{"compound": "Al₃Ni₂", "space_group": "P3̄m1, No. 164", "system": "dissolved Pt, chemical potentials bounded by the elemental phases or spontaneous vacancy formation, competing compounds not considered", "method": "PBEsol on r2SCAN geometries", "remark": "the same calculation in r2SCAN missed its lab check", "equilibrium activation energy of diffusion by Ni vacancies, from its most stable site (Ni-rich) [eV]": 4.60, "equilibrium activation energy of diffusion by Ni vacancies, from its most stable site (Al-rich) [eV]": 3.04}
{"compound": "NiSi₂ (nickel disilicide)", "space_group": "Fm3̄m, No. 225", "system": "dissolved Y, chemical potentials bounded by the elemental phases or spontaneous vacancy formation, competing compounds not considered", "method": "PBEsol on r2SCAN geometries", "remark": "the same calculation in r2SCAN missed its lab check; this route is in doubt", "equilibrium activation energy of diffusion by Ni vacancies, from its most stable site (Ni-rich) [eV]": 7.30, "equilibrium activation energy of diffusion by Ni vacancies, from its most stable site (Si-rich) [eV]": 3.91}
{"compound": "Ni₂Si (dinickel silicide)", "space_group": "Pnma, No. 62", "system": "dissolved Cd, chemical potentials bounded by the elemental phases or spontaneous vacancy formation, competing compounds not considered", "method": "r2SCAN", "remark": "this method missed its lab check", "equilibrium activation energy of diffusion by Ni vacancies, from its most stable site (Ni-rich) [eV]": 4.27, "equilibrium activation energy of diffusion by Ni vacancies, from its most stable site (Si-rich) [eV]": 1.43}
{"compound": "Ni₃Si (trinickel silicide)", "space_group": "Pm3̄m, No. 221", "system": "dissolved K, chemical potentials bounded by the elemental phases or spontaneous vacancy formation, competing compounds not considered", "method": "RPBE on r2SCAN geometries", "remark": "the same calculation in r2SCAN missed its lab check; this route is in doubt", "equilibrium activation energy of diffusion by Ni vacancies, from its most stable site (Ni-rich) [eV]": 3.52, "equilibrium activation energy of diffusion by Ni vacancies, from its most stable site (Si-rich) [eV]": 1.30}